Simulation summary

(101) face of alpha-cristobalite SiO2 carrying 4.9 hydroxyls per square nanometre as single silanols, surface O atom (bonded to H and Si, and to Hf of the adsorbate; level with the adsorbate-free surface's top heavy atom) beside the adsorbed product of the step O-Hf(NEt2)3* + H2S → O-Hf(NEt2)2(SH)* + HNEt2 (earlier: Hf(NEt2)4 binds at O-H and loses NEt2 as HNEt2), coverage 0.61 per nm² / HSE06 ΔSCF on r2SCAN+rVV10 geometries (remark: its lab check passed, but had no case like this; the product may have lower forms) / O 1s binding energy (referenced to the vacuum level of the adsorbate-free surface, calibrated to one measured line): 538.87 eV / O 1s BE shift from the substrate signal: 0.92 eV
TaN in P-62m, interstitial Ni / optB86b-vdW on r2SCAN geometries (remark: not checked against measurements; may not be converged with the cell's size) / heat of solution of Ni from bulk nickel: 5.50 eV
wurtzite aluminum nitride in P63mc, (V_Al + Sc_Al) complex, net spin 2 μB at charge +1 and 3 μB at charge 0, in a metastable form at charge 0 / HSE06 (remark: the spin is unsure; may be a broken-symmetry spin state; the pair isn't bound at some charges; such values missed their lab check) / 0 K emission peak width (FWHM) for capture of a CBM electron by the +1 charge state: 0.42 eV
beta-Si3N4 in P63/m, C on Si's site next to a vacancy of Si, in its lowest form at each charge / HSE06 (remark: the spin is unsure; the supercell may bias an open shell's anisotropy; not checked against measurements) / P_min (q = 0), lowest principal value of the elastic dipole tensor Pij (P > 0 for expansion): -12.8 eV / intermediate principal elastic dipole component, charge 0 (sign convention: positive = expansive): -10.8 eV / elastic dipole tensor, max. principal value (q = 0, > 0 for expansion): 15.2 eV
interstitial O near the Ge(001)/GeO2 interface, 0.6 Å into the amorphous GeO2 from interface 1, bonded to 2 Ge at charge 0, bonded to 2 Ge at charge -2 / HSE06 (remark: one site in one model; one charge is only metastable; the defect moves or rebonds away from this site; this method missed its lab check) / Fermi energy relative to the Ge VBM at which charge states 0 and -2 are equally stable: 1.08 eV / thermodynamic transition level (0/-2), energy below the conduction band minimum of Ge: -0.41 eV / Fermi level above the amorphous GeO2 VBM at which charge states 0 and -2 have equal formation energy: 4.61 eV / (0/-2) charge transition level below the CBM of amorphous GeO2: 0.57 eV
amorphous HfO2 on amorphous In2O3, O atom (bonded to 3 In at 2.08 to 2.19 Å; 3.0 Å from the defect's centre; 3.1 Å into the amorphous In2O3 from the interface) at an In vacancy with added 3 H (charge +2; 3.5 Å into the amorphous In2O3 from the interface) in a stack / r2SCAN ΔSCF on HSE06 geometries (remark: atoms' shifts narrowly missed their lab check; one small model of the interface; includes a wider rearrangement of the stack) / O 1s core-electron binding energy shift (ΔCEBE), zeroed at the interior average of the amorphous In2O3 film without the defect: -0.55 eV
Si(111), with one OH on each top Si atom, reaction O-H* + InMe3 → O-InMe2* + CH4 (first ligand exchange), 1.15 nm² cell / r2SCAN+rVV10 / Δμ⊥ per cell (TS minus unreacted surface, positive toward vacuum): 0.11 e Å / Hirshfeld charge Q_Hirsh (reacting H, TS): 0.07 e / Hirshfeld charge Q_Hirsh (reacting In, TS): 0.57 e / Hirshfeld charge Q_Hirsh (reacting C, TS): -0.24 e / change in outward dipole moment per cell from the pre-reaction to the post-reaction surface (any gaseous product removed): 0.05 e Å
hydrolysis of the Ge-H bond of Ge(SiH3)3-H (a cluster model of SiGe) by water assisted by NH3 in aqueous solution, 3 further explicit waters, etchant at 1 mol/L, direct path with no adduct / B3LYP-D4/C-PCM (remark: this method missed its lab check; ωB97M-V's barriers for Ge and SiGe are far above those from measured etch rates) / Gibbs free energy rise ΔG (25 °C, between the two barrier-defining points of ωB97M-V): 142.5 kJ/mol
otherwise H-covered diamond(110), reaction C2H2(g) → C2H2* (addition to dangling bonds; one C atom bonds to each site) at two top atoms that face each other across a trough (bare C and bare C), 1.07 nm² cell / HSE06-D3(BJ)//r2SCAN+rVV10 (remark: not checked against measurements) / adsorption energy before reaction (negative if bound): -0.28 eV / product energy referenced to the separated reactants: -4.98 eV
monoclinic hafnia in P21/c, Ir_i defect, charge 0, spin 1/2, about C1 symmetry, nucleus: O with 3 Hf at 2.13 to 2.22 Å and 1 Ir at 2.15 Å, 2.15 Å from the atom with the most spin / r2SCAN on HSE06 geometries (remark: this charge is never the stable one) / e²qQ/h for ¹⁷O: -3.66 MHz / N↑ − N↓ in the atom's Voronoi cell: 0.133 electrons
sphalerite-structure AlN:(B,Gd) with 8.33 at.% B and 8.33 at.% Gd relative to all cations, stress-free, one quasi-random Al40B4Gd4N48 cell / r2SCAN+rVV10 (remark: not checked against measurements) / ΔE relative to wurtzite: 50.3 meV per formula unit
amorphous In-Zn oxide (In:Zn = 2:1), O atom (bonded to 4 In at 2.08 to 2.28 Å), defect-free, quenched sample 3 / LAK on r2SCAN geometries (remark: such values missed their lab check; a learned potential made the glass) / ¹⁷O quadrupole coupling C_Q (eQV_zz/h): -1.50 MHz
clean NiSi(010) surface (indexed in Pnma with b as the shortest axis), C atom (bonded to H and 2 C; one of 2 alike) of intact adsorbed CoCp2, coverage 0.89 per nm² / r2SCAN on r2SCAN+rVV10 geometries (remark: the thin slab distorts; the surface is metastable, as it has a lower form; partly dissociated, with a bond stretched by over 18%; a bond of the surface opens) / initial-state Bader charge of C (no core hole): -0.04 e / final-state Bader charge of C, including the core-hole charge: -1.25 e / number of electrons gained by the adsorbate on core-hole formation from Bader analysis, which overestimates the charge transfer: 0.71 / spread of the C 1s initial-state shifts across like atoms (highest minus lowest): 0.26 eV
hydroxylated cubic bixbyite In2O3(111) (3.4 bridging OH/nm²), N atom (in C8H24N4Ta; bonded to 2 C and Ta, and to In of the surface) of the adsorbed product of the step O-H* + Ta(NMe2)5 → O-Ta(NMe2)4* + HNMe2, coverage 0.56 per nm² / r2SCAN ΔSCF on r2SCAN+rVV10 geometries (remark: not checked against measurements; the product may have lower forms) / N 1s core-level shift referenced to N with 2 C neighbours and one Ta neighbour in Ta(NMe2)5 vapour, averaged over 5 such atoms: -0.61 eV / ground-state (initial-state) contribution to the N 1s binding-energy shift relative to N bonded to 2 C and Ta in gaseous Ta(NMe2)5, averaged over 5 such atoms: 0.46 eV / ΔBE_FS(N 1s) vs. N bonded to 2 C and Ta in gas-phase Ta(N(CH3)2)5, averaged over 5 such atoms: -1.07 eV
organosilicate glass (SiCOH) with CH3/Si = 1/3 (Si30C10O55H30 model), reaction Si-CH3 + H2S → Si-SH + CH4 of one molecule with one Si-CH3 bond, at one 1.84 Å bond picked as typical, with the attacked Si bonded to 3 O and 1 C, and the leaving C to 3 H and 1 Si at angles of 107°, 113° and 114° to the bond / rev-vdW-DF2 on r2SCAN+rVV10 geometries (remark: not checked against measurements; the glass is a bond-switching model) / reactant complex energy with respect to the isolated molecule and the empty glass: -0.44 eV
GeS2 glass, reaction S-S + HCl → S-Cl + H-S of one molecule with one S-S bond, at one 2.06 Å bond picked for a low transition state, with the attacked S bonded to 1 S and 1 Ge, and the leaving S to 2 S at an angle of 107° to the bond / PBE0-D3(BJ) on r2SCAN+rVV10 geometries (remark: a learned potential made the glass) / calculated Γ-point band gap of the cell before the molecule is introduced: 3.29 eV / calculated Eg(Γ) of the cell in the reactant complex: 3.27 eV / calculated Γ–Γ gap of the periodic cell in the product configuration: 3.30 eV
HfZrO4 in P21, Pd on Zr's site, an ordered alloy / r2SCAN with HSE06 band edges (remark: such peaks were too low in GaN) / vertical emission energy for radiative electron capture by the -1 state: 1.74 eV
dissociation of adsorbed Cl2 into 2 Cl adatoms on the Si-terminated NiSi2(111) surface / harmonic transition-state theory on r2SCAN+rVV10//rev-vdW-DF2 (remark: the same calculation in rev-vdW-DF2 missed its lab check on barriers; no saddle, as the path falls straight to the products; a reactant or product has no intact minimum) / log10 of the reverse rate coefficient in s⁻¹ per surface site at 300 °C, for unit coverages of the reacting species: -25.8
unpassivated Co(0001) surface, reaction AlCl3 → AlCl2* + Cl* (dissociative adsorption), 0.84 nm² cell / r2SCAN+rVV10 (remark: the saddle covers only a later part of the step; the saddle may be that of another motion) / TS bond length of the Al–Cl bond that is cleaved: 3.10 Å / lower bound on the TS imaginary frequency: 27 cm-1
Ru (ruthenium) in P63/mmc, tungsten as a solute on the (0001) face, unreconstructed, with the A step (close-packed, with a square microfacet), on the vicinal (01-19) surface with terraces 10.5 Å wide on average, between A and B steps in turn, one W per 8.1 Å of step, with W attached to the step as an adatom / PBEsol / height h above the ideal (unrelaxed) step edge: -0.24 Å / lateral position relative to the bulk-terminated step edge (lower-terrace side positive): 2.18 Å / shortest W-Ru interatomic distance: 2.40 Å
AlCl* on Al/Cu-terminated η2-CuAl(001) (b < c < a), 1.23 nm² cell / rev-vdW-DF2 (remark: not checked against measurements) / mean energy of adsorption per adsorbed species at 6.5 nm⁻² (more negative = stronger binding, zero = unbound): -2.04 eV / mean energy of adsorption per adsorbed species at 8.1 nm⁻² (more negative = stronger binding, zero = unbound): -1.97 eV
rutile tin dioxide, (Al_Sn + Al_Sn) complex, charge 0, spin 1, about C1 symmetry, nucleus: O with 1 Al at 2.11 Å and 2 Sn at 2.23 to 2.26 Å, 2.78 Å from the atom with the most spin / HSE06 / isotropic hyperfine parameter a for ¹⁷O: -27.3 MHz / ¹⁷O anisotropic HFCC A_aniso (A∥ = A_iso + 2A_aniso): -64.7 MHz / e²qQ/h for ¹⁷O: -13.1 MHz / quadrupole asymmetry parameter: 0.07 / N↑ − N↓ in the atom's Voronoi cell: 0.901 electrons / PAW-sphere s spin population of the atom: 0.013 electrons
SiH3N(CH3)2* dissociation to SiH2N(CH3)2* + H* over Si-precovered, Si-terminated Mo3Si(110) (8.9 adatoms/nm²), 1.35 nm² cell / r2SCAN+rVV10//rev-vdW-DF2 (remark: the same calculation in rev-vdW-DF2 missed its lab check on clean surfaces' barriers; it binds differently on the clean surface) / transition-state energy relative to that on the clean surface, both referenced to the gas phase: 1.57 eV
rearranged form of fluorinated α-Al2O3(1-102), with terminal F and bridging F, after replacing 2.5 O per nm² by 2 F each, 1.22 nm² cell / r2SCAN+rVV10 (remark: a rebuilt layer, which a real surface needn't reach) / pre-modification mean Bader charge of surface Al that becomes bonded to 1 added F: 2.60 e / mean QTAIM (Bader) atomic charge of surface Al in the modified surface, 1 added F attached: 2.62 e / initial average length of the back bonds to fluorine and oxygen left intact by the modification, for surface aluminum that binds 1 of the introduced fluorine atoms: 1.841 Å / average length of intact back bonds to F and O after modification, for surface Al bonded to 1 added F: 1.880 Å